r²SCAN predicts that calcium magnesium oxide (Pmmn, #59) has a quadrupole coupling size (Mg) of 7.53 MHz and a highest NQR line (Mg) of 2.17 MHz.

r²SCAN gives ZrCrP (Pnma) a quadrupole coupling size (Cr) of 5.05 MHz, a highest NQR line (Cr) of 2.88 MHz, a field gradient Vzz (P) of 1.72 ×10²¹ V/m² and a field gradient's asymmetry (P) of 0.45.

r²SCAN gives RbMgSn (C2/m) a quadrupole coupling size (Mg) of 8.60 MHz, a highest NQR line (Mg) of 2.49 MHz, a field gradient Vzz (Sn) of 25.2 ×10²¹ V/m² and a field gradient's asymmetry (Sn) of 0.06.

r2SCAN+rVV10 gives CsRb2Br3 (P-3m1, #164) a quadrupole coupling size (Rb) of 1.85 MHz and a highest NQR line (Rb) of 0.926 MHz.

r²SCAN predicts that Nb2Cr3Mn (R-3m, #166) has a quadrupole coupling size (Cr) of 6.47 MHz, a highest NQR line (Cr) of 3.64 MHz, a field gradient Vzz (Mn) of -3.24 ×10²¹ V/m², a field gradient's asymmetry (Mn) of 0.14, a quadrupole coupling size (Mn) of 25.8 MHz and a highest NQR line (Mn) of 7.72 MHz.

r2SCAN+rVV10 gives RbNaTl2Br8 (I-4, #82) a quadrupole coupling size (Na) of 0.545 MHz and a highest NQR line (Na) of 0.273 MHz.

r2SCAN+U predicts that Ag2Fe(BO3)2 (P-1, #2) has a quadrupole coupling size (B) of 2.64 MHz and a highest NQR line (B) of 1.33 MHz.

r²SCAN gives Eu2Ir2GeC (Immm) a quadrupole coupling size (Ge) of 70.0 MHz, a highest NQR line (Ge) of 10.7 MHz, a field gradient Vzz (C) of -4.47 ×10²¹ V/m² and a field gradient's asymmetry (C) of 0.09.

r²SCAN predicts that BaCuGaP2 (C2/m, #12) has a quadrupole coupling size (Cu) of 12.6 MHz, a highest NQR line (Cu) of 6.33 MHz, a field gradient Vzz (Ga) of 2.83 ×10²¹ V/m², a field gradient's asymmetry (Ga) of 0.65, a quadrupole coupling size (Ga) of 11.7 MHz and a highest NQR line (Ga) of 6.25 MHz.

r²SCAN predicts that HfTiCAs (P-6m2) has a quadrupole coupling size (Ti) of 5.99 MHz, a highest NQR line (Ti) of 1.28 MHz, a field gradient Vzz (C) of 0.19 ×10²¹ V/m² and a field gradient's asymmetry (C) of 0.00.

r²SCAN gives KNaZnH4 (P21/m, #11) a quadrupole coupling size (Na) of 1.57 MHz, a highest NQR line (Na) of 0.805 MHz, a field gradient Vzz (Zn) of 1.51 ×10²¹ V/m², a field gradient's asymmetry (Zn) of 0.54, a quadrupole coupling size (Zn) of 4.46 MHz and a highest NQR line (Zn) of 1.27 MHz.

r²SCAN predicts that LaCr6S8 (R-3, #148) has a quadrupole coupling size (Cr) of 8.82 MHz and a highest NQR line (Cr) of 4.45 MHz.

r²SCAN gives La2CoCu (P4/mmm, #123) a quadrupole coupling size (Co) of 4.08 MHz, a highest NQR line (Co) of 0.875 MHz, a field gradient Vzz (Cu) of -1.23 ×10²¹ V/m², a field gradient's asymmetry (Cu) of 0.00, a quadrupole coupling size (Cu) of 6.53 MHz and a highest NQR line (Cu) of 3.27 MHz.

r2SCAN+rVV10 gives Cs4OsH6 (Im-3m, #229) a quadrupole coupling size (H) of 0.068 MHz and a highest NQR line (H) of 0.051 MHz.

r²SCAN predicts that Cs2Rb2RhO4 (C2/m, #12) has a quadrupole coupling size (O) of 4.49 MHz and a highest NQR line (O) of 1.34 MHz.

r²SCAN predicts that TiTa3Nb4 (P4/mmm) has a quadrupole coupling size (Nb) of 17.2 MHz and a highest NQR line (Nb) of 2.63 MHz.